First-principles data

Q: What does r²SCAN+rVV10 give for the reaction Ga(CH3)3(g) + H* → Ga(CH3)2* + CH4(g) (exchange with a surface group; the two bonds swap partners) at a surface Ge atom next to Ge on H-covered Si(001)-2×1 (2.36 nm² cell)?
A: The final-state Ga–Ge bond length (new bond) is 2.44 Å.